Compound, Case, Method, Remark, Result
Zn cluster (n = 3) deposited on α-cristobalite SiO2(101) with 4.9 Q³ (single) silanols per nm², most stable isomer lying flat on the surface, r2SCAN+rVV10, -, "min. d(Zn–Zn), intracluster 2.67 Å; minimum distance to surface H atoms 2.80 Å; sum of the Bader charges of the cluster atoms 0.13 e; ms of the cluster (Hirshfeld, net) 0.0 μB; E_adh (vs. isolated cluster at its as-adsorbed geometry, positive if bound) 0.49 eV"
"H2 adsorbed on (110)-oriented, Al/Ir-terminated IrAl after prior adsorption of 11.7 H atoms per nm²", slab cell with a surface area of 1.02 nm², optB88-vdW//rev-vdW-DF2, the same calculation in rev-vdW-DF2 missed its lab check on clean surfaces; it may split as it lands, weakening of adsorption relative to the clean surface (positive if weaker) -0.02 eV
amorphous In-Ga mixed oxide with a molar In-to-Ga ratio of 2:1, "O atom (bonded to 3 In and 1 Ga; 3.57 Å from the defect) at an O vacancy (charge +2; the missing O was bonded to 3 In; nearest metals In at 1.8 Å, In at 2.1 Å, In at 2.5 Å, In at 3.3 Å and Ga at 3.3 Å)", HSE06 on r2SCAN geometries, such values missed their lab check; a learned potential made the glass; includes a lasting rearrangement of the glass, oxygen-17 quadrupolar coupling C_Q 1.16 MHz
O vacancy with added F near the amorphous HfO2/amorphous Al2O3 interface, "z = 1.9 Å into amorphous HfO2, with z = 0 at interface 1", hybrid DFT (HSE06), one site in one model; the defect moves or rebonds away from this site; a lower structure may be missing; a nearby site is lower; a lower state of another sort isn't counted; not checked against measurements, "reaction energy of passivation with F2 as the atomic reservoir, EF at midgap of amorphous HfO2 (negative if exothermic) -3.46 eV; passivation energy relative to HF less 1/2 H2, EF at midgap of amorphous HfO2 (negative if exothermic) -0.56 eV"